{"formula": "GaF3(01-12) plus one GaF3 unit", "case": "added Ga atom (originally bonded to 6 F) carrying 2 I (the surface has 2 F fewer), cell area 2.01 nm²", "xc": "r2SCAN+rVV10", "Bader charge of the Ga atom [e]": 1.60, "total Bader charge of the ligands [e]": -0.54, "outward displacement of the Ga atom [Å]": 0.39, "length of the Ga atom's shortest bond to the surface [Å]": 1.89, "number of the Ga atom's remaining bonds to the surface": 3}
{"formula": "GaN (0001) slab carrying 0.75 Cl per top Ga", "case": "top Ga atom (originally bonded to 3 N and 2 Cl) carrying 2 Br (the surface has 2 Cl fewer), cell area 1.05 nm²", "xc": "r2SCAN+rVV10", "remark": "the polar slab has an unscreened field", "Bader charge of the Ga atom [e]": 1.63, "total Bader charge of the ligands [e]": -1.00, "outward displacement of the Ga atom [Å]": 0.01, "length of the Ga atom's shortest bond to the surface [Å]": 1.96, "number of the Ga atom's remaining bonds to the surface": 3}